First-principles data

With MS-PBEl, we obtain for Mg2Cd4SeSTe4 (No. 8) a V/N of 32.0 A^3/atom.
With AM05, we obtain for Hf2ZrRh6Ga3 (No. 71) (remark: doubtful: it includes the strain energy of another functional's geometry) a formation energy referenced to the I4/mmm phases of HfRh2Ga and ZrRh2Ga of -0.184 meV per atom.
Calculations on CeIr (No. 194) with DFT-r2SCAN yield a computed VBM–CBM gap of 0.00 eV.
With BLYP, we obtain for CdSc3N (No. 221) a computed VBM–CBM gap of 0.00 eV.
Calculations on bixbyite Ga2O3 (at 6 GPa) with DFT-PBEsol yield a minimum optical phonon frequency ω_min at the Γ point (imaginary modes negative) of 143.1 1/cm, an average electronic part of the relative permittivity of 4.239, a mean long-wavelength refractive index of 2.059 and a ne − no of 0.000. As measured, Ga2O3 (β, C2/m) at ambient pressure has an electronic permittivity of 3.6 and a refractive index of 1.95 (at 800 nm, approximate, anisotropy very small).
Calculations on MgPb4SSe4 (No. 160) with PET-OMAD-S (machine-learned potential) yield an E_form of -0.48 eV/atom.
With r2SCAN+SOC, we obtain for HfTaZnGa (No. 119) a DOS within ~0.2 eV of EF of 0.515 states/eV per atom and a ⟨vF⟩ of 4.952 10⁵ m/s.
Calculations on HfPdCuSi2 (I-4m2) with HSE12s+SOC yield a computed VBM–CBM gap of 0.00 eV.